Simulation summary

Task: estimate the DFT-r2SCAN result for O interstitial near the m-HfO2(001)/a-SiO2 interface (depth of 5.5 Å in amorphous SiO2 from interface 1, 1 O neighbor(s) in charge state +2, 2 Si neighbor(s) in charge state -2) (remark: one site in one model; a metastable level in HSE06; includes a wider rearrangement of the stack; the defect moves or rebonds away from this site; its depth differs with its charge; the same calculation in HSE06 missed its lab check).
Answer: +2/+1 transition energy with respect to the valence-band top of monoclinic HfO2 1.60 eV and 0/-1 transition energy with respect to the valence-band top of monoclinic HfO2 2.34 eV